Calculated properties

When an MFM capacitor at V = 0 (film: Pca21 HfO2 (111), both electrodes: Ru (0001)) (6 cation planes thick, hcp Ru strained to fit the film, abrupt single-domain model, polarization counted from cubic fluorite, with 1 O removed for each outermost cation at its top interface, polarized away from the top interface, at the interface that the polarization points away from) is calculated with r2SCAN+rVV10 (remark: not checked against measurements), the area-normalised count of contacts from film oxygen to electrode ruthenium is 2.2 per nm², the minimum O(film)–Ru(electrode) interatomic distance d_min is 2.25 angstrom, the average O–Ru contact length (O in the film, Ru in the electrode) is 2.25 angstrom, the area-normalised count of contacts from film hafnium to electrode ruthenium is 37.9 per nm², the minimum Hf(film)–Ru(electrode) interatomic distance d_min is 2.55 angstrom and the average Hf–Ru contact length (Hf in the film, Ru in the electrode) is 3.11 angstrom.